First-principles data

At the HISS level, rhombohedral Ga<sub>4</sub>AlPSb<sub>4</sub> (space group R3m, rhombohedral) shows a volume of 26.7 Å^3/atom.
According to r2SCAN+D3(BJ), rhombohedral NbS<sub>2</sub> (space group R-3m, rhombohedral) has an a-axis length of 3.370 angstrom, a c lattice constant of 18.11 angstrom, a ρ of 4.392 g cm⁻³, a mean NN distance of 2.473 angstrom, a shortest Nb nearest-neighbour distance of 2.473 angstrom and a distance from Nb to its farthest first-shell neighbor of 2.473 angstrom. In the lab, NbS2 (phase not stated) shows a density of 4.6 g/cm³.
At the PBEsol+DMFT level, tetragonal Ti<sub>2</sub>FeIr<sub>2</sub>PdAl<sub>2</sub> (space group P-4m2, tetragonal) ((001) in-plane biaxial strain of +2%) shows a maximum long-time d-shell magnetic moment in the paramagnetic phase of 0.703 μB, an instantaneous d-shell moment (maximum over sites) of 1.795 μB and a mass enhancement factor of 1.642.
At the LDA level, orthorhombic In<sub>3</sub>GaAl<sub>2</sub>Sb<sub>6</sub> (space group Pmm2, orthorhombic) shows a formation energy from the elements of -0.10 eV atom⁻¹.
At the r²SCAN level, rhombohedral NaBiTi<sub>2</sub>O<sub>6</sub> (space group R3, rhombohedral) shows a minimum optical phonon frequency ω<sub>min</sub> at the Γ point (imaginary modes negative) of 92.90 cm⁻¹.
According to PBEsol, bixbyite In<sub>2</sub>O<sub>3</sub> ((111) in-plane biaxial strain of -1.5%) has a minimum optical phonon frequency ω<sub>min</sub> at the Γ point (imaginary modes negative) of 93.32 cm⁻¹.
At the PBEsol level, orthorhombic Fe<sub>5</sub>Ga (space group Cmmm, orthorhombic) shows a N(E) within ~0.2 eV of E<sub>F</sub> of 0.872 states/eV per atom, a spin polarisation near the Fermi level of -10.72 %, a G<sub>H</sub> of 76.77 GPa, an isotropic Young's modulus in the Voigt–Reuss–Hill (VRH) scheme of 202.1 GPa, a largest on-site spin moment of 2.325 μB and a Hill-averaged Poisson ratio of 0.316.
According to DD-RSH-CAM, Ag2TeI6 (space group P-31m) has a calculated lowest direct band-gap energy E<sub>dir</sub> of 2.576 eV.
According to r²SCAN, monoclinic VAl (space group Cm, monoclinic) has an electron-phonon coupling constant λ of 0.732 and an electron mean free path λ (300 K) of 1.888 nm.
According to PET-OMat-S (machine-learned potential), hexagonal WMoTaC<sub>3</sub> (space group P-6, hexagonal) (in the unit cell of WMoCrC<sub>3</sub>) has a minimum optical phonon frequency ω<sub>min</sub> at the Γ point (imaginary modes negative) of 187.2 cm⁻¹.
At the HSE06 level, cubic AgBa<sub>2</sub>ReO<sub>6</sub> (space group Fm-3m, cubic) (remark: doubtful: two programs disagree under PBEsol) shows a calculated lowest direct band-gap energy E<sub>dir</sub> of 2.293 eV.
According to PBEsol, cubic MgScPdSn (space group F-43m, cubic) has a bulk modulus K of 89 GPa.
At the r²SCAN level, hexagonal Hf<sub>3</sub>N (space group P6<sub>3</sub>22, hexagonal) shows a calculated band gap of 0.00 eV.
At the HSE12s level, tetragonal HfTiLi<sub>2</sub> (space group P4mm, tetragonal) shows a calculated band gap of 0.00 eV.
According to PET-OMat-S (machine-learned potential), monoclinic Sr<sub>2</sub>MnZnO<sub>2</sub>S<sub>2</sub> (space group Cm, monoclinic) has a volume of 20.3 Å^3/atom.
According to WC, Ba2CdF6 (space group Immm) has a calculated band gap of 4.69 eV.